G0W0@ωB97X-D3(BJ)//ωB97X-D3(BJ) run on gaseous FeCp, name: (cyclopentadienyl)iron (remark: not checked against measurements; a ground state's spin is unsure) finished: binding energy of occupied level 1, counted from the highest, with levels of like energy grouped = 6.9 eV, binding energy of occupied level 2, counted from the highest, with levels of like energy grouped = 8.5 eV, binding energy of occupied level 3, counted from the highest, with levels of like energy grouped = 8.7 eV, binding energy of occupied level 4, counted from the highest, with levels of like energy grouped = 9.2 eV, binding energy of occupied level 5, counted from the highest, with levels of like energy grouped = 11.4 eV, binding energy of occupied level 6, counted from the highest, with levels of like energy grouped = 12.4 eV
ωB97M-V/C-PCM//B3LYP-D4 run on aqueous cleavage of the Ti-O bond of Ti(OSiH3)2(OH)-OSiH3 (a cluster model of a silicate of Ti) by water, hydrolyzed in pure water, 3 more waters included explicitly (remark: this method missed its lab check; the metal has fewer neighbors than in many solids, so may react far more easily than its film; the metal may hold too few waters; ωB97M-V's barriers on metals are below measured ones; forms with a further bridge, which can be much lower, were left out) finished: activation free energy at 25 °C (largest rise from the reactants or any earlier minimum) = 48.8 kJ/mol, log10 k (Eyring, per bond, k in s⁻¹, 25 °C, pure water) = 4.2
LAK on r2SCAN geometries run on a-In–Ga–Zn–O with cation ratio In:Ga:Zn = 5:1:6, Zn atom (bonded to 4 O; 3.32 Å from the defect) at an O vacancy (charge 0; the missing O was bonded to 1 In, 1 Ga and 2 Zn; nearest metals Ga at 1.4 Å, Zn at 1.6 Å, Zn at 1.7 Å, In at 2.7 Å and Zn at 3.3 Å) (remark: such values missed their lab check; a learned potential made the glass; the sign means little, as η is near 1) finished: electric quadrupole interaction constant C_Q(⁶⁷Zn) = 17.6 MHz
rev-vdW-DF2 run on bare α-Al2O3(1-102), ordered monolayer of the thiol C8H18S (R-SH → RS* + H*, R = octyl, H* on a surface anion), 4.11 molecules per nm², 1 per cell (remark: this kind of calculation missed its lab check; such tilts were far too large) finished: chain tilt θt away from the perpendicular to the surface = 46 degrees
r2SCAN run on amorphous In-Zn oxide (In:Zn = 1:2), Zn atom (bonded to 4 O at 1.90 to 2.14 Å), defect-free, quenched sample 5 (remark: such values missed their lab check; a learned potential made the glass) finished: electric quadrupole interaction constant C_Q(⁶⁷Zn) = 25.7 MHz, electric field gradient asymmetry parameter = 0.77
RPBE on r2SCAN geometries run on NbN [P-6m2], Mn migration by the vacancy mechanism, on N's site, paired with a vacancy of N (remark: the same calculation in r2SCAN missed its lab check; an upper bound; a lower path may be missing) finished: Ea for diffusion at constant cv = 2.45 eV
r2SCAN run on a-InZnO (In:Zn = 5:1), Zn atom (bonded to 5 O; 3.68 Å from the defect) at an O vacancy holding one H (charge +1; as H on metal; the missing O was bonded to 3 In; nearest metals In at 2.0 Å, In at 2.0 Å, In at 2.2 Å, Zn at 3.3 Å and In at 3.6 Å) (remark: such values missed their lab check; a learned potential made the glass) finished: electric quadrupole interaction constant C_Q(⁶⁷Zn) = -21.5 MHz, electric field gradient asymmetry parameter = 0.25
HSE06 on r2SCAN geometries run on a-InZnO (In:Zn = 1:1), O atom (bonded to 1 In and 3 Zn; 2.67 Å from the defect) at an O vacancy holding two H (charge 0; as two H on metals; the missing O was bonded to 3 In; nearest metals In at 1.9 Å, In at 2.3 Å, In at 2.4 Å, Zn at 3.2 Å and Zn at 3.3 Å) (remark: such values missed their lab check; a learned potential made the glass; includes a lasting rearrangement of the glass) finished: ¹⁷O NMR quadrupolar coupling parameter C_Q = 1.21 MHz
HSE06 run on Ga7AlAs8 [F-43m], Br on As's site, an ordered alloy, on the 16e site with 4 Ga neighbours at a mean 2.46 Å finished: shortest Br–Ga bond length, q = +2 = 2.73 Å, displacement of Br from the lattice site in charge state +2 = 0.04 Å, shortest Br–Ga bond length, q = +1 = 2.73 Å, displacement of Br from the lattice site in charge state +1 = 0.05 Å
HSE06 ΔSCF on r2SCAN+rVV10 geometries run on monoclinic HfO2(-111) fluorinated to 18.3 F atoms/nm², N atom (bonded to H, C and Si; one of 2 alike) of intact adsorbed SiH2(NHtBu)2, surface concentration Γ = 0.76 nm⁻² (remark: its lab check passed, but had no case like this; the surface is metastable, as it has a lower form; a bond of the surface opens) finished: EB(N 1s) (adsorbate-free surface E_vac = 0, calibrated to one experimental line) = 403.70 eV
PBE0-D3(BJ)/SMD//B3LYP-D4 with no outer waters run on aqueous conversion of [Ga(C4H13N3)(H2O)3]³⁺ (octahedral, singlet, ligand bound by 3 amine N) to [Ga(C4H14N3)(OH)(H2O)3]³⁺ (octahedral, singlet, ligand bound by 2 amine N, protonated at amine N), balanced by liquid water; ligand, in any protonation state: diethylenetriamine (remark: not checked against measurements) finished: ΔG⦵ at 25 °C = 0.8 kJ/mol
HSE06 ΔSCF on r2SCAN+rVV10 geometries run on clean rutile-TiO2(110) slab, surface Ti atom (bonded to 4 O, and to 2 F of the adsorbate; 1.2 Å below the adsorbate-free surface's top heavy atom; Ti-O 1.78 to 2.08 Å, Ti-adsorbate F 1.98 to 2.06 Å) beside reacted MoF6 (split into F4MoO (with O from the slab, on O and Ti) and 2 × F (on Ti)), surface concentration Γ = 0.87 nm⁻² (remark: its lab check passed, but had no case like this; its calibration, in a metal, may not carry over; other products may be lower; less sure for a transition metal in a compound) finished: EB(Ti 2p3/2) (adsorbate-free surface E_vac = 0, calibrated to one experimental line) = 464.03 eV
ωB97M-V/SMD//B3LYP-D4 run on first transition state for Si-Ge bond breaking in aqueous etching of SiGe (cluster model SiH(GeH3)2-GeH3, H2O attack assisted by H3PO4), 3 further explicit waters, etchant at 1 mol/L, direct path with no adduct; at this point: Si-O forms, Si-Ge breaks and 2 H transfers finished: Wiberg index of the scissile Si–Ge bond to the leaving group = 0.24, IAO charge on the central Si atom = 0.65 e, IAO charge on the leaving Ge = -0.33 e, Wiberg index of the developing Si···O bond = 0.59
LDA run on wz-GaN:Be,Sn with 8.33% Be and 8.33% Sn as percentages of all cation sites, stress-free, one Ga40Be4Sn4N48 SQS, homogeneous ferroelectric reversal along the path through the layered-hexagonal nonpolar reference (remark: the same calculation in r2SCAN+rVV10 missed its lab check; real films switch at far lower fields) finished: Ec,int from the path's maximum slope, forward direction = 33.9 MV/cm, intrinsic coercive field from max. dE/dP along the path, backward switching = 33.9 MV/cm
r2SCAN+rVV10 run on β-Si3N4(0001) covered with NH2 (6.0 nm⁻²) and NH (6.0 nm⁻²), band of the rock of NH2 bonded to Si (one mode per cell) at the reacting site before the step N-MoCl4* + NH3 → N-MoCl3(NH2)* + HCl (earlier: MoCl5 binds at N-H and loses Cl as HCl; one surface proton had also moved), cell covering 1.5 square nanometres (remark: such values missed their lab check in r2SCAN+rVV10) finished: harmonic vibrational frequency upon H-to-D isotopic substitution = 735 cm⁻¹
HSE06 ΔSCF on r2SCAN geometries run on alpha-quartz SiO2 [P3221], Mg on Si's site next to interstitial Cu, charge -1, atom: Cu with 4 O at 1.98 to 2.53 Å, part of the defect (remark: such values missed their lab check, which had only other elements) finished: Cu 2p BE shift referenced to the Cu_i defect with charge +1 = -2.74 eV
RPBE run on W at the Σ7(321)[-111] symmetric tilt GB in fcc Ir, 1.21 at/nm² of solute (remark: the same calculation in r2SCAN missed its lab check; the solute's site lies off the boundary plane) finished: segregation energy at the most stable site, relative to the most stable site in bulk Ir (negative = bound) = -0.01 eV
RPBE//r2SCAN+rVV10 run on θ-TaN(0001), with a full layer of NH in the places of the next N, reaction N-Ta(NtBu)(NEt2)2* + H → N-Ta(NtBu)(NEt2)* + HNEt2 (ligand's removal by a hydrogen atom; following N-H* + Ta(NtBu)(NEt2)3 → N-Ta(NtBu)(NEt2)2* + HNEt2; the grafted Ta is bonded to one N of the surface), cell cross-section 0.89 nm² parallel to the surface (remark: not checked against measurements; its electronic state is in doubt) finished: precursor-state adsorption energy before reaction (negative = bound) = -0.84 eV, reaction energy with both reactants and products at infinite separation = -3.66 eV, energy of reaction from isolated reactants to isolated products, at the best site identified = -3.60 eV, E_rxn with the gaseous product still adsorbed, relative to the separated reactants = -2.72 eV, desorption energy E_des (gaseous product) = -0.94 eV
RPBE on rescaled r2SCAN geometries run on Al2Cu [I4/mcm, tetragonal], Ti-N pair (Ti on Al's site and interstitial N), θ phase, 96-atom host supercell (remark: not checked against measurements; only an order of magnitude, with no vibrational entropy) finished: log₁₀ K_pair at 100 °C (dilute-limit equilibrium ratio of pair concentration to the product of isolated-solute concentrations, all per host atom) = 2.4, log₁₀ K_pair at 400 °C (dilute-limit equilibrium ratio of pair concentration to the product of isolated-solute concentrations, all per host atom) = 1.9
r2SCAN run on a-GaZnO (Ga:Zn = 5:1), O atom (bonded to 3 Ga; 3.15 Å from the defect) at interstitial H (charge +1; as a hydroxyl; nearest metals Ga at 2.4 Å, Ga at 2.5 Å, Ga at 2.5 Å, Zn at 3.0 Å and Ga at 3.1 Å) (remark: such values missed their lab check; a learned potential made the glass) finished: ¹⁷O NMR quadrupolar coupling parameter C_Q = 6.52 MHz, electric field gradient asymmetry parameter = 0.51
harmonic transition-state theory on rev-vdW-DF2 run on elementary step CH3CH2I* → CH2CH2I* + H* on (CH3)3CN-covered Mo(110) with 2.9 preadsorbed (CH3)3CN per nm², 1.75 nm² of surface per periodic cell (remark: this method missed its lab check on clean surfaces' barriers; the barrier may be too high, as the path starts above the reactants' lowest state; the path may rise further; only an estimate, as no saddle converged; further bonds break past the saddle) finished: lg(k_fwd/s⁻¹) at 200 °C = 4.5, lg(k_fwd/s⁻¹) at 300 °C = 5.8, lg(k_fwd/s⁻¹) at 400 °C = 6.7
HSE06 ΔSCF on r2SCAN geometries run on amorphous In-Ga-Zn oxide (In:Ga:Zn = 1:1:2), nearest metal to an H on metal at an O vacancy holding one H (charge +1) (remark: not checked against measurements; a learned potential made the glass; without the cell's charged background, about 0.2 eV higher per unit of positive charge; some sites include a lasting rearrangement of the glass) finished: ΔEB(Ga 2p) relative to the Ga average in the defect-free film (mean of 9 sites where the atom is Ga) = 0.33 eV, minimum Ga 2p core-level binding-energy shift over 9 Ga sites (relative to the Ga mean in the defect-free film) = 0.02 eV, ΔBE(Ga 2p) relative to the Ga mean in the defect-free film (max of 9 Ga sites) = 0.66 eV, ΔEB(Zn 2p) relative to the Zn average in the defect-free film (mean of 12 sites where the atom is Zn) = 0.33 eV, minimum Zn 2p core-level binding-energy shift over 12 Zn sites (relative to the Zn mean in the defect-free film) = -0.30 eV, ΔBE(Zn 2p) relative to the Zn mean in the defect-free film (max of 12 Zn sites) = 0.60 eV
r2SCAN ΔSCF run on W(110)/a-SiO2/W(110) MIM structure with 1.8 added oxygen atoms per nm², added O atom (bonded to 6 W at 1.96 to 2.68 Å; 3.6 Å into the electrode from the electrode's outer plane) at interstitial O (3.6 Å into the electrode from the electrode's outer plane) in a stack (remark: atoms' shifts narrowly missed their lab check; one small model of the interface; the stack has a lower, rebuilt form; the shift's zero is unsure by a few tenths of an eV; includes this model's interface dipole) finished: O 1s XPS chemical shift from the mean binding energy 3–5.5 Å from the metal electrode in defect-free amorphous SiO2 = -0.57 eV
RPBE//rev-vdW-DF2 run on the reaction 5 TiCl4(g) + 16 SiH2Cl2(g) → Ti5Si3(s) + 13 SiCl4(g) + 16 H2(g) (remark: this method missed its lab check, putting depositions too far uphill) finished: electronic reaction energy ΔEr = 4.33 eV, reaction free energy ΔG(T = 200 °C, pi = 1 bar for each gas) = 1.89 eV, reaction free energy ΔG(T = 300 °C, pi = 1 bar for each gas) = 1.51 eV, reaction free energy ΔG(T = 400 °C, pi = 1 bar for each gas) = 1.09 eV
r2SCAN+rVV10 run on one S atom on free-standing monolayer h-BN with a 21.8° tilt grain boundary of pentagons and heptagons containing B–B bonds, after relaxation the defect differs on its two sides, one called upper (remark: r2SCAN+rVV10 missed the one such barrier measured; bonds of the sheet break open; a lower site may be missing; the atom probably desorbs more easily than it passes) finished: barrier to pass through the sheet from where it lands, from above = 4.80 eV, permeation barrier from below, referenced to the landing site = 3.87 eV
ωB97M-V/SMD//B3LYP-D4 run on first transition state in the aqueous cleavage of the Si-H bond of SiH(SiH3)(OH)-H (a cluster model of silicon) by HF2⁻, 3 further explicit waters, etchant at 1 mol/L, associative path; at this point: Si-F forms finished: Wiberg index of the scissile Si–H bond to the leaving group = 0.86, IAO charge on the central Si atom = 0.88 e, IAO charge on the leaving H = -0.23 e, Wiberg index of the developing Si···F bond = 0.14
r2SCAN+rVV10//rev-vdW-DF2 run on CH3(ads) on Cl-precovered Rh(211) with an Cl areal density of 5.6 × 10^14 cm⁻², 1.07 nm² of surface per periodic cell (remark: the same calculation in rev-vdW-DF2 missed its lab check on clean surfaces; the slab's lower magnetic state isn't used) finished: binding energy to the surface (negative if bound) = -1.83 eV, ΔE_ads relative to the clean surface (positive = weaker adsorption) = 0.57 eV
PBEsol ΔSCF on r2SCAN geometries run on amorphous Ta2O5 between TiN(001) electrodes with 5.2 more O per nm², added O atom (bonded to 2 Ti at 1.81 to 1.82 Å with an angle of 102°; 1.8 Å into the amorphous Ta2O5 from the electrode's outer plane) at interstitial O (1.8 Å into the amorphous Ta2O5 from the electrode's outer plane) in a stack (remark: atoms' shifts narrowly missed their lab check; one small model of the interface; includes a wider rearrangement of the stack; atoms move off their sites; the shift's zero is unsure by a few tenths of an eV) finished: O 1s XPS chemical shift from the mean binding energy 3–5.5 Å from the metal electrode in defect-free amorphous Ta2O5 = -0.93 eV, initial-state O 1s binding-energy shift with respect to the mean peak position 3–5.5 Å from the metal in amorphous Ta2O5 without the defect = -0.08 eV, final-state binding-energy shift ΔE_final of O 1s w.r.t. the site average in pristine a-Ta2O5 at a distance of 3 to 5.5 Å from the metal = -0.85 eV
HSE06 run on Si vacancy near the interface between SiO2 and relaxed Si0.5Ge0.5(001), 8.9 Å from interface 2 on the Si0.5Ge0.5 side, at a site with 2 Ge and 2 Si nearest neighbours (remark: one site in one model; this method missed its lab check) finished: isotropic 29Si hyperfine splitting constant of the atom bearing the most spin density, in the 0 charge state = -170.3 MHz
HSE06 run on MgO [Fm-3m], Rh on Mg's site, net spin 1 μB at charge +2 and 0 μB at charge +1 (remark: such values missed their lab check) finished: PL band width W(0 K) for electron capture by the +2 state = 0.69 eV
rev-vdW-DF2 on r2SCAN+rVV10 geometries run on WO3 glass, reaction W-O + NH3 → W-NH2 + H-O of one molecule with one W-O bond, min. found across such bonds (remark: barely checked against measurements; a learned potential made the glass; its cells are open ones, with large voids; probably about 0.2 eV too low, to judge by coupled cluster on molecules; the search is unsure in glasses with a metal) finished: barrier height ΔE‡ relative to the infinitely separated molecule and glass = -0.59 eV
PBEsol run on a single Mg adatom on Cu(100), unreacted with the surface (remark: the same calculation in r2SCAN+rVV10 missed its lab check) finished: energy gain on adsorption of an isolated atom, E(slab) + E(free atom) − E(adatom/slab) = 1.97 eV